First-principles data

[DFT-r2SCAN] Ho3 O7 Ta1 (C222_1): formation energy from the elements = -3.76 eV per atom
[DFT-r2SCAN] Ir2 Mo1 Ti3 (Cmmm), (131) slab: vacuum work function = 4.49 eV
[DFT-r2SCAN] Al2 Mn1 Pu1 (Cmcm): modulus of rigidity = 43 GPa, Young's modulus E = 108 GPa
[DFT-PBEsol] Mo1 N6 Ti5 (C2/m), compare: mixture: PBEsol equilibrium volume = 9.36 Å^3/atom, E_f (PBEsol) = -1.672 eV per atom
[DFT-r2SCAN] Ba24 C1 Ge7 O40 (I-4m2): formation energy from the elements = -2.71 eV per atom
[r2SCAN+U] Bi1 Ni1 O4 (I4_1md): V/N = 11.7 Å^3/atom
[DFT-r2SCAN] Ba4 O9 Ta2 (P6_3/m), (10-11) slab (remark: perhaps lowered by a distortion): surface energy γ = 0.88 J m-2
[r2SCAN+rVV10] In2 Mg2 Te5 (C2), non-spin-polarized: V/N = 34.9 Å^3/atom